DFT results

formula; space group; system; theory; remark; result
low-density a-SiO2; -; one CO molecule; PBE0-D3(BJ) on r²SCAN+rVV10 geometries; "not checked against measurements; the glass is a bond-switching model"; solution energy E_sol at the lowest-energy site (gas-phase reference, negative = bound, median over 5 simulation cells) -0.32 eV
polar orthorhombic (Pca21) Hf0.5Zr0.5O2 with Sc on 6.25% of the cation sites and compensating vacancies on 1.56% of the O sites; -; (001) film at 0% biaxial strain, one quasi-random Hf15Zr15Sc2O63 cell, single domain, axis 1 the long one and 3 along the polarization as counted from fluorite; LDA; not checked against measurements; "elastic constant C11 400 GPa; elastic constant C22 397 GPa; elastic constant C33 390 GPa; elastic constant C23 137 GPa; elastic constant C13 132 GPa; elastic constant C12 166 GPa"
pristine surface of amorphous InGaZnO4; -; "C atom (bonded to H and 2 C; one of 5 alike) of intact adsorbed aniline, at a coverage of 0.86/nm²"; HSE06 ΔSCF on r²SCAN+rVV10 geometries; "not checked against measurements; one small patch, and a learned potential made the glass"; core-level C 1s binding-energy shift (relative to C bonded to H and 2 C in gaseous aniline, 1.39 and 1.40 Å from its heavy neighbours) 1.03 eV
fluorine-on-oxygen substitutional defect in amorphous indium-gallium-zinc oxide (In:Ga:Zn molar ratio of 2:3:1); -; O site originally coordinated by two Ga (1.84, 1.85 Å) and one In (2.16 Å), Fermi level at the CBM, referenced to ½F2 and ½O2; r2SCAN; "a learned potential made the glass; not checked against measurements; one site in one model"; E_f (q = +1) -0.28 eV
non-crystalline Si3N4 with 4.3 surface NH2 and 4.3 surface NH per square nanometer; -; "reaction [C5H7O2]* + HfI4 → I* + [C5H7O2]HfI3 at a full inhibitor layer of acetylacetone (enol) (bound by Hacac + NH2* → C5H7O2* + NH3; 3.4 per nm²), surface cell area 1.16 nm², p = 10 Pa"; transition-state theory on HSE06-D3(BJ)//r²SCAN+rVV10; "not checked against measurements; a higher saddle may lie on the way; its edge-sharing tetrahedra may be unusually reactive; one patch of a glass that a learned potential made; the slab has a lower form; with estimated vibrations"; "base-10 logarithm of the per-site net rate in s⁻¹ at 150 °C, assuming no competing reactions -34.6; base-10 logarithm of the per-site net rate in s⁻¹ at 250 °C, assuming no competing reactions -25.8; base-10 logarithm of the per-site net rate in s⁻¹ at 350 °C, assuming no competing reactions -21.8"
zinc-blende GaAs; F-43m; complex formed by the Ga vacancy and H in an interstitial position, charge -1, spin 1/2, about Cs symmetry, nucleus: As with 4 Ga at 2.45 to 2.47 Å, 4.15 Å from the atom with the most spin, mean of 2 alike; HSE06; "probably depends on the cell's size; the isotropic part lacks core polarization; in a test radical the isotropic part was over 25% off the all-electron value"; "arsenic-75 hyperfine tensor eigenvalue with the smallest absolute value -3.83 MHz; ⁷⁵As A-tensor principal value (second largest in magnitude) -4.00 MHz; ⁷⁵As principal hyperfine coupling constant of largest magnitude 23.7 MHz"
reaction of Si(OSiH3)2(OH)–OH (model compound for SiO2) with HF and the H3O⁺ ion that cleaves the Si–O linkage in water; -; associative route in 1 M pre-associated etchant with 3 extra explicit solvent waters; PBE0-D3(BJ)/SMD//B3LYP-D4; this method missed its lab check; "ΔG‡ at 25 °C (maximum rise in G from the reactants or any prior minimum) 73.2 kJ/mol; log10(k_Eyring/s⁻¹) per bond at 25 °C with 1 mol/L pre-associated etchant 0.0"
Σ51 (117)[1-10] symmetric tilt grain boundary in CsCl-type RhAl; -; -; r²SCAN + Landauer transport; "this method missed its lab check on pure metals' clean boundaries; may not be converged"; "areal resistance 2.17 fΩ m²; average electron reflection coefficient 50.0 %; area-normalised Landauer conductance, G/A 0.2307 ×10¹⁵ S/m²"
gas-phase reaction TiBr4 + H2S → TiBr3(SH) + HBr; -; -; transition-state theory on ωB97M-V//PBE0-D3(BJ); "not checked against measurements; the barrier from the reactants' complex may be much higher"; "log10 of the pseudo-first-order rate coefficient (s⁻¹) at 200 °C under 100 Pa of the co-reactant -7.2; log10 of the pseudo-first-order rate coefficient (s⁻¹) at 300 °C under 100 Pa of the co-reactant -5.3; log10 of the pseudo-first-order rate coefficient (s⁻¹) at 400 °C under 100 Pa of the co-reactant -4.0"
TiN; Fm-3m; C substituting for N at the cation-centred (111) coherent twin boundary; PBEsol on r²SCAN geometries; "not checked against measurements; the reference site may not be converged"; "segregation energy at the site closest to the fault plane (negative = bound) 0.073 eV; segregation energy at the lowest-energy site near the fault (negative = bound) -0.022 eV"
AlN(10-10), with one NH2 on each top Al and one H on each top N; -; reaction NH2* + aniline → NHPh* + NH3 (surface group's replacement), 0.93 nm² cell; HSE06-D3(BJ)//r²SCAN+rVV10; "not checked against measurements; a lower path may exist; includes a rearrangement after desorption"; overall activation energy (maximum energy increase from any state to any later state, including desorption) 1.57 eV
gaseous AsMe2(iPr); -; name: isopropyldimethylarsine; ωB97X-D3(BJ); -; ZPE correction 4.602 eV
ferroelectric LiNbO3; R3c; Ru in an interstitial position; HSE06; -; "nearest-neighbour distance dNN of Ru (neighbour: O), charge +6 1.78 Å; nearest-neighbour distance dNN of Ru (neighbour: O), charge +5 1.91 Å; nearest-neighbour distance dNN of Ru (neighbour: O), charge 0 2.03 Å"
Ru(0001), with a quarter layer of O in hcp hollows (2×2); -; "C atom (in C8H13Pt; bonded to 3 H and Pt; one of 2 alike) of the adsorbed product of the step Pt(MeCp)Me3 → Pt(MeCp)Me2* + Me*, coverage 0.99 per nm²"; r²SCAN ΔSCF on r²SCAN+rVV10 geometries; "its lab check passed, but had no case like this; the product may have lower forms"; C 1s core-level binding energy relative to EF (calibrated against one experimental peak) 283.65 eV
Me-amd* + H2O* → HMe-amd* + OH* on the Ni(111) surface; -; HMe-amd: N,N'-dimethylacetamidine, Me-amd: N,N'-dimethylacetamidinate; harmonic transition-state theory on optB88-vdW//rev-vdW-DF2; the same calculation in rev-vdW-DF2 missed its lab check on barriers; "log10 of the forward rate coefficient in s⁻¹ per surface site at 200 °C, for unit coverages of the reactants 8.8; log10 of the forward rate coefficient in s⁻¹ per surface site at 300 °C, for unit coverages of the reactants 9.0; log10 of the forward rate coefficient in s⁻¹ per surface site at 400 °C, for unit coverages of the reactants 9.1; log10 of the site-normalized backward rate constant in s⁻¹ at unit coverages, 300 °C 10.7"
hydroxylated (-111) face of monoclinic-phase HfO2 bearing 2.3 terminal and 2.3 bridging OH groups per square nanometer; -; "C atom (bonded to 2 H and 2 C; one of 2 alike) of intact adsorbed BuSH, at a coverage of 0.76/nm²"; HSE06 ΔSCF on r²SCAN+rVV10 geometries; not checked against measurements; core-level C 1s binding-energy shift (relative to C bonded to 2 H and 2 C in gaseous BuSH, 1.52 and 1.53 Å from its heavy neighbours) -0.79 eV
interstitial H near the strained-Si0.75Ge0.25/Si(001) interface (pseudomorphic); -; 1.3 Å on the Si side of interface 1, coordinated by 2 Si at charge +1 and by 1 Si at charge -1; HSE06; one site in one model; "total spin magnetisation in charge state -1 0.00 μ_B; shortest bond length of the H atom, to Si, charge state -1 1.708 Å; Q(H) from IAO analysis, charge state -1 -0.24 e"
sphalerite-structure Ga0.75Sc0.25N:In (8.33 at.% of cations); -; fully relaxed, single Ga32Sc12In4N48 SQS; r²SCAN+rVV10; -; "N effective coordination number 3.9; average length of bonds to N 1.994 Å"
Ge; Fd-3m; recoil event initiated on the germanium sublattice, PKA bonded to 4 Ge, 144-atom supercell, T = 0 K, recoil about 3° off [110] and 37° from the direction to a bonded neighbor, impact parameter 0.2 Å with the Ge atom 4.0 Å ahead, single trajectory at a PKA energy of 32.6 eV; r²SCAN molecular dynamics; -; "kinetic energy of the primary knock-on atom at 59.76 fs 10.13 eV; kinetic energy of the primary knock-on atom at 88.85 fs 8.14 eV; kinetic energy of the primary knock-on atom at 135.23 fs 0.06 eV; kinetic energy of the primary knock-on atom at 197.81 fs 0.02 eV; kinetic energy of the primary knock-on atom at 296.34 fs 1.26 eV; kinetic energy of the primary knock-on atom at 448.29 fs 0.18 eV"
Si(110), with one H on each top Si atom; -; reaction Si-H* + B2H6 → Si-B2H5* + H2, 1.25 nm² cell; ωB97M-V//r²SCAN+rVV10; not checked against measurements; energy of the separated products relative to the separated reactants 0.15 eV
vacant O site in amorphous In–Ga–Zn oxide (In:Ga:Zn = 1:4:1); -; site-averaged, EF at the CBM, relative to ½O2; HSE06; "a learned potential made the glass; not checked against measurements; some of its traps are shallow in r2SCAN, and may ionise in a larger cell"; E_f (q = 0) 3.71 eV
reaction of HF with SiCl3(OH) in water to give HCl and SiFCl2(OH); -; purely implicit solvation in pure water, undissociated molecules at 1 M; ωB97M-V/SMD//B3LYP-D4; "checked against only a few measurements; the continuum hydrates HF too weakly"; "free energy of reaction ΔGr (T = 25 °C) -43.6 kJ/mol; electronic energy difference ΔEel (products minus reactants) -39.4 kJ/mol"
the aqueous cleavage of the In-O bond of In(OH)2(H2O)-OGa(OH)2(H2O) (a cluster model of an oxide of In, Ga, Zn or Sn, such as IGZO or ITO) by H2O2 (keeping its O-O bond); -; 3 further explicit waters, etchant at 1 mol/L, a path on which the metal first binds the new group; ωB97M-V/C-PCM//B3LYP-D4; "this method missed its lab check; includes the metal's uptake of water; the metal may hold too few waters; forms with a further bridge, which can be much lower, were left out"; "Gibbs free energy of association of the separated reactants into the reactant complex at 25 °C -53.9 kJ/mol; activation free energy from the separated reactants to the first transition state (In–O bond formation) at 25 °C -41.2 kJ/mol; relative Gibbs energy of intermediate 1 (bond intact, new group other than H2O on the metal center, 25 °C, separated reactants = 0) -57.9 kJ/mol; Gibbs energy ΔG at 25 °C of transition state 2 (2 hydrogen transfers) referenced to infinitely separated reactants -47.4 kJ/mol; ΔG(IM2) relative to isolated reactants (bond unbroken, new metal-bound group other than H₂O, T = 25 °C) -67.1 kJ/mol; Gibbs free energy of TS3 (In-O bond cleavage) relative to the separated reactants at 25 °C -8.8 kJ/mol"
intermediate of the gas-phase ligand exchange Ni(CH2CHCH2)Cp + AlCl3 → Ni(CH2CHCH2)Cl + AlCpCl2; -; 2S+1 = 1, both reactant-side and product-side bonds present; ωB97X-D3(BJ); spin-contaminated; "entropy relative to the separated reactants at 298 K and 1 bar -174.2 J/(mol K); Hirshfeld group charge Q of the atoms originating from the first reactant 0.21 e"